With PBE, we obtain for monoclinic ordered ZnIn₀.₅AlGa₀.₅O₄ (space group Cm) an average distance from Al to its 5 nearest neighbors of 1.945 Å and an average distance from Ga to its 5 nearest neighbors of 1.936 Å.